Computed values

MACE-MPA-0 (machine-learned potential) predicts that NiCo3Si8 [Cmmm] (under uniaxial strain of -2% in the [010] direction) has an energy relative to the unstrained cell of 1.849 meV/atom and a uniaxial stress, positive in tension of -2.301 GPa. PET-OMat-S (machine-learned potential) gives NbHf [P21/m] a lowest optical phonon at the zone centre (negative if imaginary) of 67.00 cm⁻¹. GGA-PBEsol gives Sn2In2Au [I4/mmm] (keeping the CuIn2Sn2 lattice) a mean distance to the nearest neighbour of 3.049 Å and a mean distance from the Au site to its 12 nearest neighbours of 3.038 Å. GGA-PBEsol gives NiAs-type CrTe [P63/mmc] a net moment of 1.73 μB per atom. Measurements on it find a saturation moment per atom of 1.2 μB (extrapolated to 0 K). GFN1-xTB (tight binding) predicts that InN [P-6m2] (remark: doubtful: the cell is unstable against strain in DFT) has a shear modulus (Hill average) of 23.35 GPa, a Young's modulus (Hill average) of 65.34 GPa and a Poisson's ratio (Hill average) of 0.399. rev-vdW-DF2 predicts that PbBr2 [P63mc] has a lowest optical phonon at the zone centre (negative if imaginary) of 20.33 cm⁻¹. GGA-PBEsol predicts that Ba3MgNb2O9 [P-3m1] (-1.2% uniaxial strain along [0001]) has a hole mass (harmonic mean over directions) of 1.193 m_e, an energy relative to the unstrained cell of 1.565 meV/atom and a uniaxial stress, positive in tension of -2.964 GPa. GGA-PBEsol predicts that AlIn2Sb2As [P3m1] has a lowest optical phonon at the zone centre (negative if imaginary) of 31.82 cm⁻¹. SevenNet-l3i5 (machine-learned potential) gives TaSbO5 [Amm2] a bulk modulus of 178 GPa. GGA-PBE gives a two-dimensional (2D) nanosheet of Hf3Se5Te (biaxial in-plane strain ε = +1.2%) an ionization potential of 5.19 eV. GGA-PBE predicts that In3NiY8 [P63mc] has a largest spin moment on one atom of 0.000 μB. r²SCAN predicts that TiReSi [P-62m] (+3% uniaxial strain along [0001], other dimensions held) (remark: without LO-TO splitting) has a top optical phonon of 465 cm⁻¹.